Within r2SCAN+rVV10, the (001) surface of SmBr3 (samarium(III) bromide) (Cmcm) (Br termination above SmBr) (remark: 4f levels left out) is found to have a directionally averaged tensile surface stress of 0.7 N/m.